First-principles data

| Formula | Space group | Case | Method | Average volume per atom [Å^3/atom] |
|---|---|---|---|---|
| Al$_{3}$As$_{2}$GaP$_{2}$ | Pmm2 | - | DFT-HSE06 | 21.6 |
| Al$_{2}$Hf$_{2}$Ni$_{3}$Pd | P$\bar{4}$m2 | - | optB86b-vdW | 14.5 |
| CaGe$_{2}$Ir$_{2}$ | I4/mmm | - | HISS | 18.2 |
| GaInSb | P6$_{3}$/mmc | - | TM | 22.9 |
| MgS$_{2}$Zn | P3m1 | +1% uniaxial strain along [1-100] | DFT-PBEsol | 20.9 |
| Pb5SeTe4 | C2/m | - | GFN1-xTB (tight binding) | 29.2 |
| Au$_{3}$SbSe$_{4}$ | I$\bar{4}$2m | - | vdW-DF2 | 31.0 |
| Ag$_{2}$GeHgSe$_{2}$Te$_{2}$ | Fmm2 | +1.5% uniaxial strain along [100] | DFT-HSE06 | 29.8 |